Calculated properties

| compound | symmetry | case | method | remark | result | expt. |
|---|---|---|---|---|---|---|
| tetragonal scheelite LuNbO₄ | - | nitrogen dopant on an oxygen site (NO) | r2SCAN with HSE06 band edges | further charges may be stable | (2+/3+) level relative to the valence band maximum 1.02 eV; (2+/3+) level's depth below the conduction band minimum 4.33 eV; (-/2+) level relative to the valence band maximum 1.89 eV; (-/2+) level's depth below the conduction band minimum 3.46 eV | - |
| sapphire (Al₂O₃) | - | zinc-lanthanum pair (ZnAl–LaAl) | HSE06 | La_Al–Zn_Al(+3) may not be converged; the host may rearrange around La_Al–Zn_Al(+3); shallow levels aren't counted | upper limit of the stable charge-state range 3 e | - |
| (0 0 1) GdNiGe₃ surface | Cmmm, No. 65 | outermost layer GdGe, subsurface NiGe₂ and, on the other side, outermost layer NiGe₂, subsurface GdGe | r2SCAN | - | mean E_surf 1.41 J/m²; isotropic part of the mean tensile surface stress 1.5 N/m | - |
| ordered GaSb₀.₅As₀.₅ | I-42d, No. 122 | carbon dopant on an arsenic site (CAs) | HSE06 | - | acceptor ionization energy (-/0) 0.01 eV; (-/0) level's depth below the conduction band minimum 1.05 eV | - |
| (0001) Hg surface | P6/mmm, No. 191 | outermost layer Hg, subsurface 2 Hg | r2SCAN | - | electron work function 4.3 eV | Hg (solid, R-3m): work function = 4.43 eV (polycrystal, 173 K) |
| Ba₃Bi₄O₁₂ | Im-3m, No. 229 | - | r2SCAN | - | nearest-neighbour bond length d(Bi–O) 2.14 angstrom; nearest-neighbour bond length d(Ba–O) 2.89 angstrom | - |
| Ta₁₄AuS₂ | R-3, No. 148 | (Au_Ta + Ta_Au) defect complex, charge: 0 | r2SCAN | - | close anti-site pair energy 0.23 eV | - |
| (0001) Ti₃Ru₄Zn surface | R-3m, No. 166 | outermost layer Zn, subsurface Ru | r2SCAN | - | electron work function 4.5 eV | - |
| MgGeN2 | Cm | Li on Mg's site, site 2a at 0.25 0 0.75, in equilibrium with the phases into which the crystal would decompose | r2SCAN with HSE06 band edges | further charges may be stable | formation energy with the Fermi level at midgap 1.45 eV | - |
| MgTe₂O₅ | Pbcn, No. 60 | chlorine dopant on an oxygen site (ClO), 8d: 0.19, 0.21, 0.18 | HSE06 | - | (-/+) level relative to the valence band maximum 2.14 eV; (-/+) level's depth below the conduction band minimum 1.22 eV | - |
| Cs₃Y(PO₄)₂ | P2₁, No. 4 | antisite yttrium on the cesium sublattice (YCs), 2a site at (0.33, 0.6, 0.96) | r2SCAN with HSE06 band edges | further charges may be stable | unpaired-electron count n_unp at a net charge of +2 0.00; unpaired-electron count n_unp at a net charge of +1 1; unpaired-electron count n_unp at a net charge of 0 0.00 | - |
| KLaS2 | R-3m | - | r2SCAN+rVV10 with HSE06 band edges | - | p-type pinning level above the valence band edge 0.89 eV; n-type doping limit below the CBM -0.18 eV | - |
| CuAlTeS | Cc, No. 9 | antisite sulfur on the tellurium sublattice (STe) | r2SCAN with HSE06 band edges | - | (2-/0) level relative to the valence band maximum 2.37 eV; (2-/0) level's depth below the conduction band minimum 0.12 eV | - |
| cotunnite (PbCl2) | Pnma | Cl migration by the interstitial mechanism, charge: -1, path: the easiest that leads in all three directions | r2SCAN+rVV10 on a learned potential's paths | - | 3D migration barrier 0.33 eV | - |
| H-type La₂Si₂O₇ | - | vacancy on the oxygen sublattice (VO), site multiplicity 2, Wyckoff letter i, coordinates 0.06, 0.98, 0.15 | HSE06 | further charges may be stable | (2-/-) level relative to the valence band maximum 6.44 eV; (2-/-) level's depth below the conduction band minimum 0.44 eV | - |
| CrVO4-type InPO₄ | - | nitrogen dopant on an oxygen site (NO), at (x, y, z) = (0.24, 0.47, 0.25), Wyckoff 8g | r2SCAN with HSE06 band edges | - | unpaired-electron count n_unp at a net charge of 0 1; unpaired-electron count n_unp at a net charge of -1 0.00 | - |